Computed values

Within DFT (r2SCAN), Y3U2Ru4 [C2/m] is found to have a largest atomic magnetic moment of 1.04 Bohr magnetons, a magnetic polarization J of 0.00 T, a magnitude of the spin polarisation P at the Fermi energy of 0.00 % and an energy gain of the FM state over the most stable alternative spin configuration of -10 meV per magnetic atom.
Gd3Co4Ge4 [I-43m] was studied in DFT (r2SCAN), where its largest atomic magnetic moment equals 7.03 Bohr magnetons, its magnetic polarization J equals 0.00 T, its magnitude of the spin polarisation P at the Fermi energy equals 0.00 % and its energy gain of the FM state over the most stable alternative spin configuration equals -36 meV per magnetic atom.
Within DFT (r2SCAN), GdNi [#63] is found to have a largest atomic magnetic moment of 7.16 Bohr magnetons, a magnetic polarization J of 2.13 T, a magnitude of the spin polarisation P at the Fermi energy of 12 % and an energy gain of the FM state over the most stable alternative spin configuration of 9 meV per magnetic atom. Experimentally, GdNi (Cmcm) has a saturation moment per atom of 3.7 μB (bulk magnetization).
Tb2Mg [#139] was studied in DFT (r2SCAN) (remark: 4f moments left out), where its largest atomic magnetic moment equals 0.21 Bohr magnetons, its magnetic polarization J equals 0.11 T and its magnitude of the spin polarisation P at the Fermi energy equals 15 %.
Within DFT (r2SCAN), PrMg2Ni9 [R-3m] (remark: 4f moments left out) is found to have a largest atomic magnetic moment of 0.45 Bohr magnetons, a magnetic polarization J of 0.24 T, a magnitude of the spin polarisation P at the Fermi energy of 51 % and an energy gain of the FM state over the most stable alternative spin configuration of 13 meV per magnetic atom.
NiAl15W8O48 [#5] was studied in hybrid DFT (HSE06) (remark: the magnetic order is undecided), where its largest atomic magnetic moment equals 0.87 Bohr magnetons and its magnetic polarization J equals 0.02 T.
LiFeSnO4 [#74] was studied in hybrid DFT (HSE06), where its largest atomic magnetic moment equals 4.06 Bohr magnetons, its magnetic polarization J equals 0.00 T and its energy gain of the FM state over the most stable alternative spin configuration equals -5 meV per magnetic atom.
Within DFT (r2SCAN), Ti5VRh6 [#71] is found to have a largest atomic magnetic moment of 1.61 Bohr magnetons, a magnetic polarization J of 0.00 T, a magnitude of the spin polarisation P at the Fermi energy of 0.00 % and an energy gain of the FM state over the most stable alternative spin configuration of -25 meV per magnetic atom.
CaCo2Ga3 [Cmcm] was studied in DFT (r2SCAN), where its largest atomic magnetic moment equals 1.46 Bohr magnetons, its magnetic polarization J equals 0.00 T, its magnitude of the spin polarisation P at the Fermi energy equals 0.00 % and its energy gain of the FM state over the most stable alternative spin configuration equals -18 meV per magnetic atom.
Within DFT (r2SCAN), MnIn31P32 [P-43m] (remark: the magnetic order is undecided) is found to have a largest atomic magnetic moment of 3.90 Bohr magnetons, a magnetic polarization J of 0.03 T, a magnitude of the spin polarisation P at the Fermi energy of 97 % and an energy gain of the FM state over the most stable alternative spin configuration of 0.0 meV per magnetic atom.
Co2Ge [#62] was studied in DFT-PBEsol, where its largest atomic magnetic moment equals 0.51 Bohr magnetons, its magnetic polarization J equals 0.27 T, its magnitude of the spin polarisation P at the Fermi energy equals 21 % and its energy gain of the FM state over the most stable alternative spin configuration equals 5 meV per magnetic atom.
Within r²SCAN+U, MgSc7Cr8Te8O48 [#2] (remark: the magnetic order is undecided) is found to have a largest atomic magnetic moment of 2.41 Bohr magnetons, a magnetic polarization J of 0.16 T, a magnitude of the spin polarisation P at the Fermi energy of 100 % and an energy gain of the FM state over the most stable alternative spin configuration of -4 meV per magnetic atom.
Cu15Mg8Ge8NbTe32 [I-4] was studied in r²SCAN+rVV10 (remark: the magnetic order is undecided), where its largest atomic magnetic moment equals 0.78 Bohr magnetons, its magnetic polarization J equals 0.01 T, its magnitude of the spin polarisation P at the Fermi energy equals 2 % and its energy gain of the FM state over the most stable alternative spin configuration equals 0.0 meV per magnetic atom.
La3AlSn3 [#63] was studied in DFT (r2SCAN) (remark: the magnetic order is undecided), where its largest atomic magnetic moment equals 0.08 Bohr magnetons, its magnetic polarization J equals 0.03 T and its magnitude of the spin polarisation P at the Fermi energy equals 2 %.
SnVO4 [#65] was studied in hybrid DFT (HSE06) (remark: the magnetic order is undecided), where its largest atomic magnetic moment equals 0.81 Bohr magnetons, its magnetic polarization J equals 0.18 T and its energy gain of the FM state over the most stable alternative spin configuration equals 0.0 meV per magnetic atom.
Zn7Ni8VO16 [#166] was studied in r²SCAN+U, where its largest atomic magnetic moment equals 2.29 Bohr magnetons, its magnetic polarization J equals 0.00 T and its energy gain of the FM state over the most stable alternative spin configuration equals -3 meV per magnetic atom.
Within r²SCAN+rVV10, Hg3Cd8WTe12 [#1] (remark: the magnetic order is undecided) is found to have a largest atomic magnetic moment of 2.22 Bohr magnetons, a magnetic polarization J of 0.00 T, a magnitude of the spin polarisation P at the Fermi energy of 0.00 % and an energy gain of the FM state over the most stable alternative spin configuration of -4 meV per magnetic atom.
Within DFT (r2SCAN), HfMnB3 [#63] is found to have a largest atomic magnetic moment of 2.50 Bohr magnetons, a magnetic polarization J of 0.00 T, a magnitude of the spin polarisation P at the Fermi energy of 0.00 % and an energy gain of the FM state over the most stable alternative spin configuration of -24.3 meV per magnetic atom.
TaCoB [Pmmn] was studied in r²SCAN+rVV10, where its largest atomic magnetic moment equals 1.14 Bohr magnetons, its magnetic polarization J equals 0.00 T, its magnitude of the spin polarisation P at the Fermi energy equals 0.00 % and its energy gain of the FM state over the most stable alternative spin configuration equals -22 meV per magnetic atom.
Ba3Ru2O7 [#139] was studied in DFT (r2SCAN) (remark: the magnetic order is undecided), where its largest atomic magnetic moment equals 1.14 Bohr magnetons, its magnetic polarization J equals 0.28 T, its magnitude of the spin polarisation P at the Fermi energy equals 77 % and its energy gain of the FM state over the most stable alternative spin configuration equals 1 meV per magnetic atom.
Within DFT (r2SCAN), Na4IrO4 [#87] is found to have a largest atomic magnetic moment of 1.17 Bohr magnetons, a magnetic polarization J of 0.00 T and an energy gain of the FM state over the most stable alternative spin configuration of -9 meV per magnetic atom.
Au8Sc7VS16 [C2/m] was studied in r²SCANh, where its largest atomic magnetic moment equals 1.77 Bohr magnetons, its magnetic polarization J equals 0.00 T and its energy gain of the FM state over the most stable alternative spin configuration equals -1 meV per magnetic atom.
Within r²SCAN+rVV10, Ag2NiO2 [C2/m] (remark: the magnetic order is undecided) is found to have a largest atomic magnetic moment of 0.89 Bohr magnetons, a magnetic polarization J of 0.00 T, a magnitude of the spin polarisation P at the Fermi energy of 0.00 % and an energy gain of the FM state over the most stable alternative spin configuration of -1 meV per magnetic atom.
KNa2GdI6 [#146] was studied in r²SCAN+rVV10 (remark: the magnetic order is undecided), where its largest atomic magnetic moment equals 7.00 Bohr magnetons, its magnetic polarization J equals 0.20 T and its energy gain of the FM state over the most stable alternative spin configuration equals 0.0 meV per magnetic atom.